DFT results

When ordered Mo0.5W0.5O3 (Cmm2) is calculated with SG4, the Γ-point frequency of the computational cell's topmost phonon branch is 1015 1/cm.
When SrGa2 (strontium digallide) (P6_3/mmc) is calculated with PET-OMAD-S (machine-learned potential), the Γ-point frequency of the computational cell's topmost phonon branch is 186.1 1/cm.
When Ba2CuO2Cl (R-3m) is calculated with HSE06, the Γ-point frequency of the computational cell's topmost phonon branch is 636.3 1/cm.
We ran HSE06 on ordered Zn0.5Cd0.5Al0.5Ga1.5O4 (P-1) and found that its Γ-point frequency of the computational cell's topmost phonon branch is 718.5 1/cm and its energy relative to the composition-weighted average of ZnCdGa4O8 and ZnCdAl4O8 in their C2/m forms is -7.494 meV/atom.
When FeF4 (iron tetrafluoride) (Cmmm) is calculated with rVV10 (remark: not the ground state), the Γ-point frequency of the computational cell's topmost phonon branch is 749.7 1/cm.
When Sc3Co2Ni (P4/mmm) is calculated with PET-OMat-S (machine-learned potential), the Γ-point frequency of the computational cell's topmost phonon branch is 286.8 1/cm.
We ran PBEsol on LaPt3Al2 (P6/mmm) and found that its Γ-point frequency of the computational cell's topmost phonon branch is 421.5 1/cm.
When ordered Mg0.25Cd0.75Te (P-43m) is calculated with r2SCAN, the Γ-point frequency of the computational cell's topmost phonon branch is 244.3 1/cm and the energy relative to the composition-weighted average of CdTe and MgTe in their F-43m forms is 1.794 meV/atom.